First-principles data

- amorphous Al2O3 film with Mo(110) top and bottom electrodes and 6.2 × 10¹⁴ cm⁻² of extra oxygen, added Mo atom (bonded to 4 O at 2.03 to 2.17 Å and 2 Mo at 2.52 to 2.97 Å; 1.9 Å into the amorphous Al2O3 from the electrode's outer plane) at Mo on Al's site (1.9 Å into the amorphous Al2O3 from the electrode's outer plane) in a stack: r²SCAN ΔSCF (remark: atoms' shifts narrowly missed their lab check; one small model of the interface; the stack has a lower, rebuilt form; includes a wider rearrangement of the stack; a final state screened by an electron from the metal, up to 1 eV under the poorly screened one) BE(Mo 3d5/2) from the Fermi level after calibration against a single measured line 228.41 eV, Mo 3d binding energy shift with respect to the average peak position within the electrode without the defect 0.34 eV
- clean Mo(110), surface Mo atom (bonded to 10 Mo, and to Si of the adsorbate; 0.1 Å above the adsorbate-free surface's top heavy atom) beside the adsorbed product of the step SiH2Cl2 → SiH2Cl* + Cl*, adsorbate coverage of 0.89 per nm²: PBEsol ΔSCF on r²SCAN+rVV10 geometries (remark: its lab check passed, but had no case like this; the product may have lower forms) Mo 3d5/2 core-electron binding energy (CEBE) from EF on a scale anchored to one measured line 227.64 eV, Mo 3d5/2 BE shift from the substrate signal -0.25 eV
- clean Al(111), Mo atom (in MoO2; bonded to 2 O, and to 9 Al of the surface) of the adsorbed product of the step MoO2Cl* → MoO2* + Cl* (earlier: MoO2Cl2 dissociates at its bond to Cl), adsorbate coverage of 0.91 per nm²: r²SCAN ΔSCF on r²SCAN+rVV10 geometries (remark: its lab check passed, but had no case like this; its calibration, in a metal, may not carry over; the product may have lower forms; less sure for a transition metal in a compound) Mo 3d5/2 core-electron binding energy (CEBE) from EF on a scale anchored to one measured line 227.35 eV
- clean Si(100)-p(2×2) surface with asymmetric dimers, Mo atom (in ClMoO2; bonded to 2 O and Cl, and to Si of the surface) of the adsorbed product of the step MoO2Cl2 → MoO2Cl* + Cl*, adsorbate coverage of 0.85 per nm²: PBEsol ΔSCF on r²SCAN+rVV10 geometries (remark: its lab check passed, but had no case like this; its calibration, in a metal, may not carry over; the product may have lower forms; less sure, as electrons probably drifted into a level that the hole pulls down; about the mean of a spin-split line; less sure for a transition metal in a compound) Mo 3d5/2 core-electron binding energy (CEBE) from the adsorbate-free substrate's vacuum level on a scale anchored to one measured line 234.35 eV
- amorphous SiO2 with 4.1 OH groups/nm², Mo atom (bonded to O and 4 Cl, and to O of the surface) of intact adsorbed MoOCl4, adsorbate coverage of 0.69 per nm²: HSE06 ΔSCF on r²SCAN+rVV10 geometries (remark: its lab check passed, but had no case like this; one small patch, and a learned potential made the glass; the surface is metastable, as it has a lower form; its calibration, in a metal, may not carry over; less sure, as electrons probably drifted into a level that the hole pulls down; functionals disagree widely; less sure for a transition metal in a compound) Mo 3d5/2 core-electron binding energy (CEBE) from the adsorbate-free substrate's vacuum level on a scale anchored to one measured line 239.94 eV